{"formula": "MgTiZn6", "sg": "P4/mmm, #123", "case": "Mg-site Cd, 1 in 4", "xc": "AM05", "density of states within about 0.4 eV of the Fermi level [states/eV per atom]": 0.513}
{"formula": "In3Al2N3P2", "sg": "Cm, #8", "case": "(010) facet, 5.4 Å film", "xc": "HSE06", "calculated band gap [eV]": 1.41}
{"formula": "Cs4RuO4", "sg": "I4/m, #87", "case": "(100) facet, 4.3 Å film", "xc": "r²SCAN", "remark": "not the ground state", "largest spin moment on one atom [μB]": 1.123}
{"formula": "CrGaAl2", "sg": "I4/mmm, #139", "xc": "PBEsol+DMFT", "largest lasting moment of a d shell in the paramagnet [μB]": 1.654, "largest instantaneous moment of a d shell [μB]": 2.477}